formula, space group, case, functional, remark, result
"(100) crystal plane of beta-phase ZrF4, as a surface", -, "top Zr atom (originally bonded to 6 F) carrying 2 OiPr (the surface has 2 F fewer), 1.54 nm² cell", r²SCAN+rVV10, a state may be metastable, Bader charge of the Zr atom 2.75 e; total Bader charge of the ligands -1.07 e; outward displacement of the Zr atom 0.05 Å; length of the Zr atom's shortest bond to the surface 2.06 Å; number of the Zr atom's remaining bonds to the surface 4
Sr-substituted m-phase HfO2 (P21/c) with a Sr cation fraction of 3.12% and a compensating O-vacancy fraction of 1.56%, -, "clamped to the polar phase's (111) plane at -2% biaxial strain, in its own lowest orientation, one quasi-random Hf31SrO63 cell", HSE06 on r²SCAN+rVV10 geometries, not checked against measurements; the monoclinic phase is strongly distorted, calculated band gap (counting any defect levels) 5.62 eV
"hydrogen-occupied oxygen vacancy (one H) in a-In-Ga-Zn-O, metal atomic ratio In:Ga:Zn = 4:2:3", -, "charge 0, with H bonded to In at 2.08 Å, In at 2.13 Å, In at 2.15 Å, and 2.58 Å from the nearest O", r2SCAN meta-GGA, a learned potential made the glass, Bader charge of H -0.51 e
gas-phase negative ion formation via e⁻ + C6F12O → CF3CF2C(O)C(CF3)2⁻ + F, -, parent molecule: perfluoro(2-methyl-3-pentanone), PBE0-D3(BJ)//ωB97X-D3(BJ), not checked against measurements, thermochemical threshold energy at 0 K 0.16 eV
second intermediate in the aqueous cleavage of the Si-O bond of SiF3-OSiH3 (a cluster model of SiO2) by HO2⁻ (keeping its O-O bond), -, "3 further explicit waters, etchant at 1 mol/L, associative path; at this point: adduct", ωB97M-V/SMD//B3LYP-D4, -, Si-O Wiberg bond order (bond to the leaving group) 0.56; intrinsic atomic orbital charge on the central Si 1.93 e; intrinsic atomic orbital charge on the leaving O -1.02 e
second transition state in the aqueous oxidation of the Si-P bond of SiH2(OH)-PH2 (a cluster model of phosphorus-doped silicon) by H2O2, -, "3 further explicit waters, etchant at 1 mol/L, multistep oxidation; at this point: H transfer", ωB97M-V/SMD//B3LYP-D4, -, Si-P Wiberg bond order (bond to the leaving group) 0.89; intrinsic atomic orbital charge on the central Si 1.03 e; intrinsic atomic orbital charge on the leaving P -0.21 e
non-crystalline InGaZnO4 formed by cooling at 3 kelvin per picosecond, -, "In atom (neighbours O at 2.05, 2.16, 2.19 and 2.37 Å; nearest metal Zn at 2.95 Å; 2.04 Å from the defect) at an O vacancy holding one H (charge 0; as H on metal; the missing O was bonded to 1 In, 1 Ga and 1 Zn; nearest metals Ga at 2.0 Å, In at 2.0 Å, Zn at 2.1 Å, Zn at 2.8 Å and Ga at 3.0 Å)", r2SCAN meta-GGA, not checked against measurements; a learned potential made the glass; it may ionize in a larger cell; this method's Ga and In couplings were 30 to 70% too small in two measured radicals; the isotropic part lacks core polarization; this form is never the stable one in HSE06, isotropic ¹¹⁵In hyperfine coupling 1543 MHz; principal ¹¹⁵In hyperfine value (smallest in size) 1511 MHz; principal ¹¹⁵In hyperfine value (middle in size) 1513 MHz; principal ¹¹⁵In hyperfine value (largest in size) 1604 MHz
exit-channel complex of the gas-phase WF6 + HOSiH2OSiH2OH → W(OSiH2OSiH2OH)F5 + HF reaction, -, singlet; second reactant: a molecular model of a pair of neighbouring silanols; surface modeled: silica, r²SCAN-D4//ωB97X-D3(BJ), not checked against measurements, enthalpy at 298 K relative to the separated reactants -49.4 kJ/mol
CHCHCHC adsorbed on the Si-terminated (112) surface of tetragonal MoSi2, -, -, optB88-vdW//rev-vdW-DF2, the same calculation in rev-vdW-DF2 missed its lab check, formation energy (against CH4(g) and H2(g)) 4.28 eV
pre-reactive complex for gas-phase ligand exchange between MoCl5 and AlH(CH3)2 to form MoHCl4 and Al(CH3)2Cl, -, doublet, ωB97X-D3(BJ), -, Al-Cl distance (bond that the reaction forms) 2.49 Å; Al-Cl Mayer bond order (bond that the reaction forms) 0.33
AlN, "P6_3mc, No. 186", "wurtzite structure, in uniaxial strain normal to (10-10), lateral lattice held", r2SCAN meta-GGA, -, volume change (at 1.2% tensile strain) 1.2 %; volume change (at 3% tensile strain) 3.0 %; volume change (at 6% tensile strain) 6.0 %; volume change (at 9% tensile strain) 9.0 %; volume change (at 12% tensile strain) 12.0 %; volume change (at 15% tensile strain) 15.0 %
CHC(C)O(a) → CC(C)O(a) + H(a) on the Mo(111) facet, -, -, optB88-vdW//rev-vdW-DF2, the same calculation in rev-vdW-DF2 missed its lab check, activation barrier from the adsorbed reactant 1.27 eV
isolated neutral V–Pb atom pair, -, lowest electronic state found, scalar-relativistic r²SCAN, -, energy of the next electron configuration found above the lowest (0.3 Å apart) 0.17 eV; energy of the next electron configuration found above the lowest (0.6 Å apart) 0.56 eV; energy of the next electron configuration found above the lowest (0.7 Å apart) 0.71 eV; energy of the next electron configuration found above the lowest (0.8 Å apart) 0.99 eV; energy of the next electron configuration found above the lowest (0.9 Å apart) 0.81 eV; energy of the next electron configuration found above the lowest (1 Å apart) 0.46 eV
8-formula-unit SrTiO3 perovskite supercell with 4 Ba substituted for Sr, -, "one quasi-random cell, (001) film at -3% biaxial strain, space group P42mc, pseudocubic axes a ≤ b", DFT (PBEsol), the same calculation in PBEsol on the r2SCAN+rVV10 structure missed its lab check; for one orientation of the dopants, optical permittivity along a 6.05; optical permittivity along b 6.05; optical permittivity along c 5.15
reaction Ti(N(CH3)2)3Cp(g) + 2 SiH4(g) → TiSi2(s) + 3 CH3NCH2(g) + 5/2 C2H4(g) + 3 H2(g), -, -, CCSD(T) with measured sublimation enthalpies and rev-vdW-DF2's formation energy of the solid, -, reaction enthalpy at 298 K 3.22 eV
"initially bare Ru(10-10), after adsorbing 8.7 O per nm²", -, "reaction H2O(g) → O(surface) + H2(g), 0.92 nm² cell", r²SCAN+rVV10, this method missed its lab check; r2SCAN+rVV10's magnetism here may be an artefact, mean reaction energy (from zero up to this coverage) -0.33 eV